Calculated properties

Compound & Space group & System & Theory & Remark & Result \\
\hline
WMo$_{3}$S$_{8}$ & No. 25 & +2.4% biaxial strain in the (001) plane, other dimensions held & GFN1-xTB (tight binding) & doubtful: it relaxed to a cell whose proportions differ from the given one's by over 8% & hole conductivity effective mass (directional harmonic mean) 1.077 m_0; strain energy per atom 7.740 meV atom⁻¹; mean biaxial stress (tension positive) 2.729 GPa \\
antifluorite Na2Se & Fm-3m & -1% uniaxial strain along [001] & HSE06@PBE & - & calculated E$_{gap}$ 2.85 eV \\